DFT results

YCo6Sn6 (P6/mmm), 119Sn Mössbauer spectrum; DFT-r2SCAN; mean IS (vs. CaSnO3 or SnO2) 1.71 mm/s
RbNaSO4 (P31c); DFT-r2SCAN; m_e* in the ab plane 0.57 m_0; c-axis electron effective mass 0.61 m_0
Sr8ZnSn2 (C2/m); DFT-r2SCAN; plasma energy 1.42 eV; Fermi-surface rms average of v_F 2.91 ×10⁵ m/s; interconnect figure of merit ρλ 79.3 ×10⁻¹⁶ Ω m²; smallest principal plasma frequency 0.95 eV; maximum Drude plasma frequency 1.64 eV; resistivity × MFP along the best axis 57.0 ×10⁻¹⁶ Ω m²
Al9Fe2O24Si4 (C2/m, monoclinic); r²SCAN+U; dE_g/dP 0.0 meV/GPa; calculated derivative of the band gap with respect to ln V 0.01 eV; calculated direct-gap volume deformation potential a_V -0.01 eV; volume dependence of the magnetic moment, ∂ln m/∂ln V 0.02; hydrostatic bulk modulus 197 GPa